First-principles data

We ran r2SCAN+rVV10 on the point defect V_Cu (q = 0) in Ti2Rh9Cu (space group P4/mmm, no. 123) (48-atom cell) and found that its mean density of states in a window of roughly ±0.4 eV centred on EF is 0.883 states/eV per atom.
We ran TM on La2HfRuAs2O2 (space group P-4m2) and found that its mean density of states in a window of roughly ±0.4 eV centred on EF is 0.270 states/eV per atom.
When the point defect V_Y (q = 0) (next to 3 As and 3 Te) in Y8As3Te4Se (space group R-3m, no. 166) (32-atom cell) is calculated with r2SCAN-L, the mean density of states in a window of roughly ±0.4 eV centred on EF is 0.355 states/eV per atom.
When the point defect Zn_Pd (site 1 of 5) in NbPd14Ag (space group P4/mmm, no. 123) (1 in 28) is calculated with HSE, the mean density of states in a window of roughly ±0.4 eV centred on EF is 0.599 states/eV per atom.
When the point defect S_Te in Sn3Te (space group P4/mmm, no. 123) (1 in 8) is calculated with GGA-PBEsol, the mean density of states in a window of roughly ±0.4 eV centred on EF is 0.436 states/eV per atom.
When HfCoGe (space group P4/nmm, no. 129) is calculated with r²SCAN, the mean density of states in a window of roughly ±0.4 eV centred on EF is 0.611 states/eV per atom.
We ran r2SCAN+SOC on a neutral Mo vacancy in HfTa2MoC4 (space group I-4m2) (32-atom cell) and found that its mean density of states in a window of roughly ±0.4 eV centred on EF is 0.298 states/eV per atom.
We ran MS1 on Ag2CuSn (space group P4/mmm) and found that its mean density of states in a window of roughly ±0.4 eV centred on EF is 0.286 states/eV per atom.
We ran r²SCAN on TaNbAu (space group P4/nmm, no. 129) and found that its mean density of states in a window of roughly ±0.4 eV centred on EF is 0.676 states/eV per atom and its ΔE_mix vs. P4/nmm Nb2Au and P4/nmm Ta2Au is 3.013 meV atom⁻¹.
We ran MVS on Ti substituting for V in VCo3 (space group Pm-3m) (1 in 8) and found that its mean density of states in a window of roughly ±0.4 eV centred on EF is 1.112 states/eV per atom.
We ran AM05 on the point defect Se_As in luzonite Cu3AsS4 (1 in 4) and found that its mean density of states in a window of roughly ±0.4 eV centred on EF is 0.312 states/eV per atom.
When a neutral Mg-on-Ge antisite in YbMgGe (space group Pnma) (24-atom cell) is calculated with HSEsol, the mean density of states in a window of roughly ±0.4 eV centred on EF is 0.262 states/eV per atom.
When W3Ta2MoAl2 (space group Pm, no. 6) is calculated with HSE (remark: doubtful: the average over energy may be far from the value at the Fermi level itself, and can even change the other way), the mean density of states in a window of roughly ±0.4 eV centred on EF is 0.448 states/eV per atom.
We ran BEEF-vdW on Ge substituting for Al in CuGa4Al (space group I4/mcm) (1 in 4) and found that its mean density of states in a window of roughly ±0.4 eV centred on EF is 0.333 states/eV per atom.
When the point defect Sn_Al in RuNiGaAl (space group Pmmm, no. 47) (1 in 8) is calculated with r²SCAN, the mean density of states in a window of roughly ±0.4 eV centred on EF is 0.345 states/eV per atom.
We ran N12 on Mo substituting for Ta in TaFeAs (space group Pnma) (1 in 8) and found that its mean density of states in a window of roughly ±0.4 eV centred on EF is 0.629 states/eV per atom.
We ran optB86b-vdW on the point defect Mg_Cr in rock salt chromium nitride (1 in 16) (remark: not the ground state) and found that its mean density of states in a window of roughly ±0.4 eV centred on EF is 0.969 states/eV per atom, its spin polarization ratio near the Fermi energy is 49.21 % and its maximum local spin moment is 1.975 Bohr magnetons.
When the point defect V_Au (q = 0) (10-fold site) in CaScAu4Al2 (space group R-3m, no. 166) (32-atom cell) is calculated with LDA, the mean density of states in a window of roughly ±0.4 eV centred on EF is 0.418 states/eV per atom.
We ran r²SCAN on La2Cu6P3 (space group P-62m) and found that its mean density of states in a window of roughly ±0.4 eV centred on EF is 0.399 states/eV per atom.
We ran BEEF-vdW on the point defect Se_Te in 1T-titanium ditelluride (space group P-3m1, no. 164) (1 in 18) and found that its mean density of states in a window of roughly ±0.4 eV centred on EF is 0.541 states/eV per atom.
When Mo2PtC (space group P-3m1, no. 164) is calculated with SOGGA, the mean density of states in a window of roughly ±0.4 eV centred on EF is 0.707 states/eV per atom.
We ran HSE on In substituting for Mg in MgTi2Sn (space group P4/mmm) (1 in 8) and found that its mean density of states in a window of roughly ±0.4 eV centred on EF is 0.619 states/eV per atom.
We ran GGA-PBEsol on SrYZn2Ga2 (space group C2/m) and found that its mean density of states in a window of roughly ±0.4 eV centred on EF is 0.385 states/eV per atom.
We ran HSE on SrPd2SnAs (space group P4/nmm, no. 129) and found that its mean density of states in a window of roughly ±0.4 eV centred on EF is 0.380 states/eV per atom.
When WSi2 (tungsten disilicide) (space group Cmcm, no. 63) is calculated with WC, the mean density of states in a window of roughly ±0.4 eV centred on EF is 0.361 states/eV per atom.
We ran HISS on CsCl-type PdAl and found that its mean density of states in a window of roughly ±0.4 eV centred on EF is 0.244 states/eV per atom.
We ran r²SCAN on La3Pt2Zn4 (space group C2/m, no. 12) and found that its mean density of states in a window of roughly ±0.4 eV centred on EF is 0.697 states/eV per atom.
We ran GGA-PBEsol on the point defect Cu_Ga (q = 0) in Cu9ZnGa2 (space group P4/mmm, no. 123) (48-atom cell) and found that its mean density of states in a window of roughly ±0.4 eV centred on EF is 0.297 states/eV per atom.
We ran r²SCAN on Li3SrTa4O12 (space group Im-3, no. 204) and found that its mean density of states in a window of roughly ±0.4 eV centred on EF is 0.139 states/eV per atom.
We ran HSE on the point defect In_Zr (q = 0) (8-fold site) in Zr5In3 (space group P6_3/mcm, no. 193) (32-atom cell) and found that its mean density of states in a window of roughly ±0.4 eV centred on EF is 0.702 states/eV per atom.
When α-titanium(III) oxide is calculated with HISS, the mean density of states in a window of roughly ±0.4 eV centred on EF is 0.000 states/eV per atom.
We ran SOGGA11 on the point defect Ga_Sn in Au5Ag5Sn2 (space group C2/m, no. 12) (1 in 6) and found that its mean density of states in a window of roughly ±0.4 eV centred on EF is 0.293 states/eV per atom.